First-principles data

We ran r2SCAN meta-GGA on Li₆Pt₇Al₁₆ in R3̄m, rhombohedral and found that its calculated band gap is 0.0 eV.
We ran r2SCAN meta-GGA on Sc2PtGa3 in P3m1 and found that its calculated band gap is 0.0 eV.
When CdCl in C2/m, monoclinic is calculated with HSE06 hybrid DFT, the calculated band gap is 2.8 eV.
We ran HSE06 hybrid DFT on TeSe2 in C2 and found that its calculated band gap is 1.5 eV.
When Li6Nd8Ti16O47 in Pm is calculated with HSE06 hybrid DFT (remark: 4f levels left out), the calculated band gap is 4.2 eV.
We ran r²SCAN+rVV10 on BaSb₂S₄ in P2₁, monoclinic and found that its calculated band gap is 1.2 eV.
We ran r²SCAN+U on LiCo₂CrO₄ in Cmmm, orthorhombic and found that its calculated band gap is 2.9 eV.
When RbIBr₂ in R3̄m, rhombohedral is calculated with DD-r²SCANH with spin-orbit coupling, the calculated band gap is 3.5 eV.